formula  symmetry  system  method  C_Q(¹¹⁵In) [MHz]  N↑ − N↓ in the atom's Voronoi cell [electrons]
bixbyite In2O3  Ia-3  Mg on In's site next to Mo on In's site, charge +1, spin 1/2, on the In site with 6 O at a mean 2.18 Å and the In site with 6 O at a mean 2.19 Å, about C1 symmetry, nucleus: In with 6 O at 2.11 to 2.43 Å, 3.41 Å from the atom with the most spin  r²SCAN on HSE06 geometries  116  0.002